Task: estimate the r²SCAN+rVV10 result for Cs2NiTe2 in Pnnm.
Answer: magnetic moment per atom 0.00 μ_B/atom

Q: What does DFT-r2SCAN give for NaAl4W3Re4O27 in Pc?
A: The magnetic moment per atom is 0.00 μ_B/atom.

Task: estimate the DFT-HSE06 result for MoBO3 in C2/c.
Answer: magnetic moment per atom 0.00 μ_B/atom

Task: estimate the r²SCAN+rVV10 result for Mg3As2 in I4_1/acd.
Answer: magnetic moment per atom 0.00 μ_B/atom

Q: What does r²SCAN+D4 give for Ge2Si4As in P-3m1?
A: The magnetic moment per atom is 0.00 μ_B/atom.

Task: estimate the DFT-r2SCAN result for Hf4V3C3Cl7F in P3m1.
Answer: magnetic moment per atom 0.00 μ_B/atom

Task: estimate the r²SCAN+rVV10 result for ordered In0.25Ga0.75Se in P3m1.
Answer: magnetic moment per atom 0.00 μ_B/atom

Task: estimate the DFT-PBEsol result for Hf7SnO16 in I-4m2.
Answer: magnetic moment per atom 0.00 μ_B/atom

Task: estimate the DFT-r2SCAN result for Mg2BeC in R3m.
Answer: magnetic moment per atom 0.00 μ_B/atom

Task: estimate the DFT-r2SCAN result for MgCd2P2 in P-3m1.
Answer: magnetic moment per atom 0.00 μ_B/atom

Task: estimate the DFT-r2SCAN result for YNi4As2 in P4_2/mnm.
Answer: magnetic moment per atom 0.00 μ_B/atom

Task: estimate the DFT-r2SCAN result for tetragonal GeP.
Answer: magnetic moment per atom 0.00 μ_B/atom

Q: What does r²SCAN+rVV10 give for Zr(SeO3)2 in R-3?
A: The magnetic moment per atom is 0.00 μ_B/atom.

Q: What does DFT-HSE06 give for ZnGa2GeN4 in I-4?
A: The magnetic moment per atom is 0.00 μ_B/atom.

Q: What does HSE06+D3 give for CuHgSeI in Pmma?
A: The magnetic moment per atom is 0.00 μ_B/atom.

Q: What does DFT-PBEsol give for ScNb3O in P4/mmm?
A: The magnetic moment per atom is 0.00 μ_B/atom.

Task: estimate the r²SCAN+rVV10 result for KCu3S2 in P-3m1.
Answer: magnetic moment per atom 0.00 μ_B/atom

Task: estimate the DFT-r2SCAN result for FeCoSi2 in R3.
Answer: magnetic moment per atom 0.25 μ_B/atom

Task: estimate the r²SCANh result for NaCdBSe3 in P-1.
Answer: magnetic moment per atom 0.00 μ_B/atom

Task: estimate the r²SCAN+rVV10 result for TiNb5SnTe in Fmmm (remark: the magnetic order is undecided).
Answer: magnetic moment per atom 0.00 μ_B/atom

Q: What does DFT-r2SCAN give for HgZn2BeSe4 in I-4?
A: The magnetic moment per atom is 0.00 μ_B/atom.

Task: estimate the DFT-r2SCAN result for CsHf3Sb5 in P6/mmm.
Answer: magnetic moment per atom 0.00 μ_B/atom

Task: estimate the vdW-DF3-opt2 result for HfTe5 in P2_1/m.
Answer: magnetic moment per atom 0.00 μ_B/atom

Task: estimate the DFT-r2SCAN result for Hf3NiGe3 in C2/m.
Answer: magnetic moment per atom 0.00 μ_B/atom